Computed values

* KRbAgRhF6 (F-43m): WC Debye temperature derived from elastic moduli 214.9 K
* Zr2AgAs4 (P-4m2): DFT-HSE06 (remark: without LO-TO splitting) highest phonon wavenumber at q = 0 (without LO–TO splitting) 234 cm^-1
* CdZn3S4 (R3m), at 3 GPa: Stillinger-Weber (force field) mean atomic volume 20.2 Å³/atom
* Fr2CuF5 (P4/mmm): DFT-r2SCAN largest on-site spin moment 1.161 Bohr magnetons
* perovskite LaLuO3, +2% uniaxial strain along [100]: HSEsol calculated bandgap 6.18 eV; vs measured: unstrained LaLuO3 (perovskite, Pnma): optical gap = 5.6 eV
* LaScZn2 (Fm-3m): DFT-r2SCAN (remark: doubtful) electron-phonon coupling constant λ 1.250, electronic MFP λe (T = 300 K) 1.467 nm
* RaAg2Cl6 (Immm): HSEsol (remark: doubtful: it relaxed to a cell whose proportions differ from the given one's by over 8%) DOS near EF (about ±0.2 eV) 0.150 states/eV per atom
* HfIn2Sn (I-4m2): DFT-PBEsol C13 56.68 GPa, C33 141.0 GPa, C44 30.38 GPa, isotropic Poisson ratio (VRH) 0.321, polycrystalline P-wave velocity 3.623 km s⁻¹, vt (polycrystal) 1.862 km s⁻¹